Task: estimate the r2SCAN result for the (11-21) surface of Li2BaPt3 (P6/mmm).
Answer: workfunction 3.39 eV

Q: What does r2SCAN+rVV10 give for a (001) slab of delta-CaTeO₃?
A: The surface formation energy is 0.19 J/m2.

Q: What does r2SCAN+rVV10 give for SbTeSe₄ (P1̄, #2)?
A: The average volume per atom is 27.5 Å³/atom.

Q: What does r2SCAN give for La₂Ni₂In (P4/mbm, #127) (remark: another defect is cheaper)?
A: The minimum anti-site pair energy is 1.65 eV.

Q: What does optB86b-vdW give for SiS (Cmc21)?
A: The average volume per atom is 22.1 Å³/atom.

Task: estimate the the study of a defect in HSE06 (with r2SCAN's lattice and size correction) result for S at an interstitial site (Sᵢ) in TmCuW₂O₈ (P2/c, #13) (remark: 4f levels left out).
Answer: HSE06 acceptor ionisation energy of the defect, measured from the top of the valence band 1.06 eV and depth of the deepest CTL from the closest band edge (HSE06 hybrid functional) 1.06 eV

Task: estimate the r2SCAN result for interstitial Cl in Mn3Fe2Ge3 (P63/mcm).
Answer: E_bind (single Cl interstitial) -0.84 eV, relaxation volume Ω_rel of an interstitial chlorine atom 23.3 Å³ and change in the cell's net magnetic moment due to a single chlorine interstitial 1.98 μ_B

Task: estimate the r2SCAN result for the (10-11) surface of Sm2Rh3Zn (R-3m).
Answer: surface formation energy 1.59 J/m2

Q: What does r2SCAN+U give for Li₁₆Mn₇SiTe₈O₄₈ (R3, #146)?
A: The mass per unit volume is 5.15 g/cm^3 and the energy relative to competing phases is 80 meV atom⁻¹.

Q: What does PBEsol give for the dilute limit of Fe doping in Ti₄C₃ (C2/m, #12)?
A: The enthalpy of dissolution per Fe atom is 1.41 eV, the heat of solution of iron at its solubility limit is 1.95 eV and the lattice volume change per dissolved iron atom is 8.3 Å³.

Q: What does r2SCAN give for LiPd6Pb (Fm-3m)?
A: The shear modulus G is 31 GPa and the modulus of elasticity is 87 GPa.

Task: estimate the r2SCAN result for the (111) surface of Ca3Mg7Pt4 (C2/m).
Answer: workfunction 3.21 eV